Calculated properties

cubic SrTiO$_3$:Si (Pm-3m) with Si_Ti on 3.7% of Ti sites, 6.2×10²⁰ cm⁻³, periodic array of neutral dopants, at the undoped r2SCAN lattice, site symmetry m-3m by r2SCAN meta-GGA (remark: not checked against measurements) -> mean bond distance between the silicon atom and its first neighbours 1.840 angstrom, off-centre displacement of silicon 0.00 angstrom, average first-shell distance around the replaced atom in the undoped lattice 1.953 angstrom
clean InAs(110) surface, reaction PH2C(CH3)3(g) → PHC(CH3)3* + H* (dissociative adsorption; PHC(CH3)3 goes to the In atom and H to the As atom) at two bonded surface atoms (bare In and bare As), 1.57 nm² surface cell by transition-state theory on rev-vdW-DF2//r2SCAN+rVV10 (remark: r2SCAN+rVV10 missed its lab check on barriers) -> log10 k (s⁻¹) for barrier crossing from the adsorbed state, 400 °C 2.9, log10 k (s⁻¹) for barrier crossing from the adsorbed state, 550 °C 4.7, log10 k (s⁻¹) for barrier crossing from the adsorbed state, 700 °C 6.0
low-density a-InGaZnO$_4$ (ρ = 5.53 g/cm³), O atom (bonded to 1 In and 2 Ga; 3.09 Å from the defect) (the higher in coupling of 2 such) at an O vacancy with one H 2.7 Å away (charge -1; as H on metal; the missing O was bonded to 1 Ga and 2 Zn; the metals nearest to the vacant site are Ga at 1.4 Å, Zn at 1.8 Å, Ga at 2.9 Å, Zn at 3.4 Å and Ga at 3.7 Å) by HSE06 on r2SCAN geometries (remark: such values missed their lab check; a learned potential made the glass; metals trap two of the electrons, and in HSE06 such forms are almost never as stable as charge +1) -> C_Q(¹⁷O) 5.90 MHz
β-Ga$_2$O$_3$, Zn incorporated on the Ga sublattice adjacent to Ge incorporated on the Ga sublattice (Zn$_{Ga}$–Ge$_{Ga}$), charge +1, spin 1/2, on the Ga site with 4 O at a mean 1.84 Å and the Ga site with 4 O at a mean 1.84 Å, about C1 symmetry, nucleus: Ga with 6 O at 1.93 to 2.07 Å, 2.03 Å from the atom with the most spin by DD-PBE0 on HSE06 geometries (remark: the sign means little, as η is near 1) -> ⁶⁹Ga quadrupolar coupling constant C$_Q$ 11.2 MHz
glassy As$_2$Se$_3$, one H2O molecule, energetically preferred site in one glass model, centered 3.02 Å from the nearest atom of the unperturbed network, closest approach H–Se at 2.50 Å by PBE0-D3(BJ) on r2SCAN+rVV10 geometries (remark: not checked against measurements; a learned potential made the glass) -> E$_{sol}$ (vs. free gas, < 0 if bound) -0.58 eV
the reaction SiH2Cl2* → SiHCl2* + H* on Si-terminated IrSi(011) (axes b < a < c) precovered with 10.2 F per nm², 1.57 nm² cell by rev-vdW-DF2 (remark: this method missed its lab check on clean surfaces' barriers; the layer has a lower arrangement that the search missed; the surface itself rearranges; counts from the reactant's rearranged layer; the search may have missed a lower arrangement of the layer; may include a further rebuilding of the surface) -> transition-state energy referenced to the vapor-phase reactant 0.34 eV
gaseous S(OH)(OiPr), name: hydroxo(isopropoxo)sulfur by G0W0@ωB97X-D3(BJ)//ωB97X-D3(BJ) -> E$_B$ of occupied level 1 (numbered from the HOMO, degenerate levels grouped) 8.9 eV, E$_B$ of occupied level 2 (numbered from the HOMO, degenerate levels grouped) 11.1 eV, E$_B$ of occupied level 3 (numbered from the HOMO, degenerate levels grouped) 11.7 eV, E$_B$ of occupied level 4 (numbered from the HOMO, degenerate levels grouped) 12.7 eV, E$_B$ of occupied level 5 (numbered from the HOMO, degenerate levels grouped) 13.1 eV, E$_B$ of occupied level 6 (numbered from the HOMO, degenerate levels grouped) 13.7 eV
β-Si$_3$N$_4$(0001) covered with NH$_2$ (6.0 nm⁻²) and NH (6.0 nm⁻²), band of the C-H stretch of CH3 bonded to N (one mode per cell) at the reacting site after the step N-Hf(NH2)(NEtMe)2* + NH3 → N-Hf(NH2)2(NEtMe)* + HNEtMe (earlier: Hf(NEtMe)4 binds at N-H and loses NEtMe as HNEtMe, then NH3 replaces the grafted group's NEtMe with NH2, releasing HNEtMe), cell area 1.5 nm² by DFT (PBEsol) (remark: such values missed their lab check in r2SCAN+rVV10; the product may have lower forms) -> harmonic frequency 2882 cm⁻¹
vacuum-separated HfO$_2$ (100) slab containing 6 cation planes and constructed from the non-centrosymmetric orthorhombic structure (space group Pca2_1), polar axis: c, supercell: 1×2 (51 Å²), surfaces: bare, defects per supercell: 2 Dy_Hf + 1 V_O, dopant position: outermost cation layer by r2SCAN on r2SCAN+rVV10 geometries (remark: the same calculation in r2SCAN+rVV10 missed its lab check; the doped film is only metastable; the doped film is only metastable with the dopants in the middle; includes a rearrangement of a face with the dopants in the middle) -> E$_{seg}$ of Dy from mid-film, negative = favorable -0.571 eV per Dy
a-InGaO (In:Ga = 1:5), O atom (bonded to 3 In and 1 Ga; 3.13 Å from the defect) at an O vacancy holding two H (charge +2; as one H on metal and a hydroxyl; the missing O was bonded to 1 In and 2 Ga; nearest metals Ga at 1.8 Å, Ga at 1.9 Å, In at 2.3 Å, Ga at 3.1 Å and Ga at 3.3 Å) by r2SCAN meta-GGA (remark: not checked against measurements; a learned potential made the glass; without the cell's charged background, about 0.2 eV higher per unit of positive charge; with the core hole its sign may differ) -> O 1s binding energy shift without final-state effects, relative to the O average in the defect-free film -0.01 eV, initial-state ΔBE(O 1s) vs. the same atom without the defect -0.12 eV
O vacancy with added H near the amorphous HfO$_2$/amorphous SiO$_2$ interface (model 2), in the amorphous HfO$_2$, 1.0 Å away from interface 1 by r2SCAN meta-GGA (remark: one site in one model; the passivant doesn't stay bonded at the defect; a nearby site is lower; a lower state of another sort isn't counted; its depth differs with its charge; the same calculation in HSE06 missed its lab check) -> (+3/+1) charge transition level above the a-HfO$_2$ VBM 1.96 eV
Ru (space group P6$_3$/mmc, #194), ordered Mg-for-Ru substitution (1 per 16 Ru sites), Ru$_{15}$Mg (P$\bar{6}$m2), uncharged cell, stretched in the [0001] direction with all other strains free to relax by r2SCAN meta-GGA (remark: run without spin, though a magnetic state lies lower at the highest stress) -> dilatation at 15% applied strain in tension 8.7 %, dilatation at 17.5% applied strain in tension 10.1 %, dilatation at 20% applied strain in tension 11.5 %
reaction CuCl* → Cu* + Cl* on Al-terminated θ-CuAl$_2$(001) precovered with 6.2 C$_2$H$_5$ per nm², surface cell area 1.46 nm² by optB88-vdW//rev-vdW-DF2 (remark: the same calculation in rev-vdW-DF2 missed its lab check on clean surfaces' barriers; the layer has a lower arrangement that the search missed; the surface itself rearranges; any barrier to entering the layer is left out) -> transition-state energy referenced to the vapor-phase reactant -1.97 eV
monoclinic ZrO$_2$, La incorporated on the Zr sublattice adjacent to Ge incorporated on the Zr sublattice (La$_{Zr}$–Ge$_{Zr}$), lowest-energy structure taken separately for each charge by r2SCAN meta-GGA (remark: the pair may not be bound; not checked against measurements) -> P$_{min}$ (q = -3, E$_F$ at VBM), lowest principal value of the elastic dipole tensor P$_{ij}$ (P > 0 for expansion) 24.9 eV, middle eigenvalue of the elastic dipole tensor, charge state -3, E$_F$ at the valence band maximum (positive for lattice expansion) 29.6 eV, highest principal component of the elastic dipole tensor, P$_{max}$ (charge state -3, Fermi level at the valence band maximum, positive for expansion of the host) 38.9 eV
a-InGaO (In:Ga = 2:1), O atom (neighbours Ga at 1.85 Å (which has 4 O), In at 2.08 Å (5 O), In at 2.31 Å (5 O); 2.19 Å from the defect) at an O vacancy (charge +2; the missing O was bonded to 2 In and 2 Ga; nearest metals In at 2.1 Å, Ga at 2.2 Å, In at 2.2 Å, Ga at 2.5 Å and Ga at 3.7 Å), broadened by 1 eV, energy scale aligned to the experimental peak of ZnO by r2SCAN with half a core hole (remark: such values missed their lab check; a learned potential made the glass) -> rising-edge energy at 0.25 Mb in the O K-edge absorption spectrum 530.87 eV, spectral centroid E$_c$ of the oxygen K-edge absorption in the range 528 to 548 eV 538.37 eV, 1st peak energy in O K-XANES (of 3 peaks) 534.4 eV, O K-edge NEXAFS peak energy (2nd peak out of 3) 537.9 eV, E$_{peak}$ (O K-edge absorption, peak 3 of 3) 543.6 eV
N-vacancy defect near the interface between HfO$_2$ and GaN(0001), 6.2 Å into the GaN from interface 2, the N face, (000-1), of GaN against HfO2, total charge +2, reaction: H in the N vacancy → the vacancy + H on a nearby anion by HSE06 + transition-state theory with a kT/h prefactor (remark: one path at one site in one model; an end point may not be fully relaxed; a higher saddle may be missing; not checked against measurements) -> log10(k$_f$/s⁻¹) with zero-point energy correction at 125 °C -15.6, log10(k$_f$/s⁻¹) with zero-point energy correction at 400 °C -3.7
perovskite SrTiO3 with 3 Nd for Sr and 3 Al for Ti in 8 formula units, one quasi-random cell, stress-free, space group P1, pseudocubic axes a ≤ b ≤ c by DFT-LDA (remark: not checked against measurements; omits the quantum motion that keeps real SrTiO3 non-polar; includes local shifts around the defects) -> polar displacement parallel to a averaged over titanium sites 0.000 angstrom, b component of the average Ti polar displacement 0.004 angstrom, average polar displacement of Ti along c 0.007 angstrom
amorphous indium gallium zinc oxide with an atomic ratio of In:Ga:Zn = 1:2:1, O atom (bonded to 1 In, 1 Ga and 1 Zn at 1.82 to 2.14 Å), quenched, defect-free, sample ID 5 by LAK on r2SCAN geometries (remark: such values missed their lab check; a learned potential made the glass) -> C_Q(¹⁷O) 4.40 MHz
amorphous indium gallium zinc oxide with an atomic ratio of In:Ga:Zn = 1:4:1, Zn atom (bonded to 4 O; 2.63 Å from the defect) at interstitial H (charge +1; as a hydroxyl; nearest metals Zn at 2.5 Å, Ga at 2.5 Å, Ga at 2.6 Å, Zn at 2.6 Å and Ga at 2.7 Å) by r2SCAN meta-GGA (remark: such values missed their lab check; a learned potential made the glass) -> QCC C_Q for Zn-67 -22.8 MHz, quadrupole asymmetry parameter η 0.40
C54-TiSi$_2$(001), restructured from the clean surface, after adsorbing 7.7 S per nm², reaction 1/2 S2(g) → S(surface), 1.57 nm² surface cell by r2SCAN+rVV10 (remark: not checked against measurements; a rebuilt layer, which a real surface needn't reach) -> average reaction energy from zero to this coverage -2.56 eV, ΔE$_r$ averaged over the coverage interval starting at 5.1 nm⁻² and ending at this coverage -2.04 eV
adsorbed MoI$_4$ on the silicon-terminated (110) surface of Mo$_3$Si already bearing 7.4 CH$_3$ per square nanometer, surface cell area 1.35 nm² by rev-vdW-DF2 (remark: the layer has a lower arrangement that the search missed) -> longest Mo-I bond length in the adsorbate 2.59 angstrom
α-Al$_2$O$_3$ (space group R$\bar{3}$c, #167), Mo incorporated on the Al sublattice (Mo$_{Al}$), spin-polarized, total moment 3 μB at charge state 0 and 2 μB at charge state -1 by DD-r2SCAN (remark: the carrier changes its orbital on the way; such barriers missed their lab check, and real ones can be far lower) -> Marcus barrier for electron capture in charge state 0 0.24 eV
amorphous indium gallium zinc oxide with an atomic ratio of In:Ga:Zn = 1:1:2, Zn atom (bonded to 4 O; 2.40 Å from the defect) at interstitial H (charge +1; as a hydroxyl; nearest metals Zn at 2.4 Å, Zn at 2.4 Å, Zn at 2.5 Å, In at 2.7 Å and Zn at 2.8 Å) by r2SCAN meta-GGA (remark: not checked against measurements; a learned potential made the glass; includes a lasting rearrangement of the glass; without the cell's charged background, about 0.2 eV higher per unit of positive charge; with the core hole its sign may differ) -> Zn 1s binding energy shift without final-state effects, relative to the Zn average in the defect-free film -0.04 eV, initial-state ΔBE(Zn 1s) vs. the same atom without the defect 0.08 eV
pristine (110) facet of Nb, ordered monolayer of the carboxylic acid C7H6O2 (R-COOH → RCOO* + ½ H2, R = phenyl), 2-molecule cell, 4.34 molecules/nm² by rev-vdW-DF2 (remark: this kind of calculation missed its lab check; such tilts were far too large; a carboxylate has bent over, and binds through its carbon too) -> average chain tilt angle with respect to the surface normal 17 deg
amorphous Ga-Zn oxide (Ga:Zn = 2:1), O atom (bonded to 2 Ga and 1 Zn; to 2 Ga and 2 Zn without the defect; 2.56 Å from the defect) at an O vacancy (charge 0; the missing O was bonded to 3 Ga; nearest metals Ga at 1.4 Å, Ga at 1.5 Å, Ga at 2.8 Å, Ga at 3.4 Å and Ga at 3.6 Å) by r2SCAN meta-GGA (remark: such values missed their lab check; a learned potential made the glass; includes a lasting rearrangement of the glass) -> C_Q(¹⁷O) 3.31 MHz, quadrupole asymmetry parameter η 0.57
Ti$_2$CN (space group I4$_1$/amd, #141), Ni incorporated on the N sublattice (Ni$_{N}$), chemically ordered alloy by RPBE on r2SCAN geometries (remark: not checked against measurements) -> E$_{sol}$(Ni) vs. bulk Ni and N$_2$ 4.66 eV
C–O bond scission in CO* to give C* + O* on the Mo(321) surface precovered with 9.0 CO/nm², surface cell area 1.11 nm² by RPBE//rev-vdW-DF2 (remark: the surface itself rearranges; the layer rearranges into a lower form than its reference; the layer has a lower arrangement that the search missed; counts from the reactant's rearranged layer; the search may have missed a lower arrangement of the layer; no saddle was found on the path) -> E$_a$ along the proposed path (from the adsorbed reactant) 0.00 eV
cation-deficient wurtzite ZnO with 6.25% of cation sites vacant to compensate Y on 12.5% of cation sites, 0 GPa, Zn$_{39}$Y$_6$O$_{48}$ quasirandom supercell, single configuration by DFT (PBEsol) (remark: not checked against measurements) -> stiffened longitudinal acoustic velocity along c 5.95 km/s
monoclinic HfO$_2$, H interstitial adjacent to Sc incorporated on the Hf sublattice (H$_{i}$–Sc$_{Hf}$), charge +1, spin 1/2, about C1 symmetry, nucleus: Sc with 7 O at 2.10 to 2.27 Å and 1 H at 2.27 Å, part of the defect, 2.27 Å from the atom with the most spin by HSE06 hybrid DFT (remark: not checked against measurements) -> ⁴⁵Sc quadrupolar coupling constant C$_Q$ 10.5 MHz, η 0.74
regular Si atom (as a self-trapping site) near the interface of HfO2/SiO2 on Si0.75Ge0.25(001) strained to Si, 2.4 Å into the amorphous SiO2 from interface 4, the lower (001) face of Si0.75Ge0.25 against SiO2, at a site bonded to 4 O, Fermi level at the VBM of Si0.75Ge0.25 by HISS (remark: one site in one model; not checked against measurements) -> E$_f$(q = 0) relative to the neutral as-built site 0.00 eV
bare α-quartz SiO$_2$(0001), dangling bonds closed as Si–O–Si bridges, etch step (*O)3SiF + HCl(g) → (*O)2SiClF + *OH (HCl breaking the Si-O back bond; once the site has reacted with 1 HF), 1.44 nm² surface cell by transition-state theory on rev-vdW-DF2//r2SCAN+rVV10 (remark: r2SCAN+rVV10 missed its lab check on barriers) -> log10 of the forward rate per vacant site (s⁻¹) from the gas at a reactant partial pressure of 1 Torr and 25 °C -16.0, log10 of the forward rate per vacant site (s⁻¹) from the gas at a reactant partial pressure of 1 Torr and 250 °C -8.2, log10 of the forward rate per vacant site (s⁻¹) from the gas at a reactant partial pressure of 1 Torr and 600 °C -3.9, log₁₀ of the surface reaction rate constant k (s⁻¹) from the adsorbed state at 25 °C -10.4, log₁₀ of the surface reaction rate constant k (s⁻¹) from the adsorbed state at 250 °C -1.3
hcp Ti bicrystal boundary of symmetric tilt type, GB plane (10$\bar{1}$6), tilt axis [1$\bar{2}$10] by LDA + Landauer transport (remark: the same calculation in r2SCAN missed its lab check; its magnetic state is unsure) -> RA of the spin-up channel alone 4.31 fΩ m², spin-down specific resistance 4.31 fΩ m²